compound; space group; system; theory; N(E) within ~0.4 eV of E_F [states/eV per atom]
orthorhombic TaNbCu₂Al₂; Amm2; neutral Al_Cu (site 2 of 3), 36-atom host supercell; r²SCAN+D3(BJ)+SOC; 0.526
tetragonal Sc₂FeAl₄Si₂; I4/mmm; -; HSE06; 0.322
rhombohedral V₂Pd₂C; R3̄m; neutral Bᵢ, 35-atom host supercell; r²SCAN+SOC; 0.807
IrNiAg5; Cm; -; r²SCAN-L; 0.788
tetragonal LaPd₂O₄; I4₁/a; neutral V_Pd, 28-atom host supercell; PBEsol; 0.748
LaYAuZn; F-43m; Cu substituting for Au, 1 in 8; PBEsol; 0.942
orthorhombic MoAl₂; Cmcm; neutral Oᵢ, 36-atom host supercell; HSE06; 0.201
tetragonal YRhAl₅; P4/mmm; neutral Al_Y, 56-atom host supercell; HSE06; 0.242